| Formula | Symmetry | Theory | Result |
|---|---|---|---|
| intermetallic ZnIr$_{2}$Ga | Fm-3m | HSE | lowest ω$_{opt}$(Γ) (< 0 if imaginary) 151.7 cm⁻¹ |
| NbMoSi | Fmmm | GGA-PBEsol | B$_{0}$ 228 GPa |